trichromium silicide (Pm$\bar{3}$n, no. 223)
functional: r²SCAN
remark: doubtful: it includes the strain energy of another functional's geometry
E$_{form}$: -0.14 eV atom⁻¹
lab value: formation enthalpy = -33 kcal/mol (298 K)

Tl$_{4}$C$_{2}$TeS (R3m, no. 160)
functional: PET-MAD-S 1.6 (machine-learned potential)
E$_{form}$: 0.72 eV atom⁻¹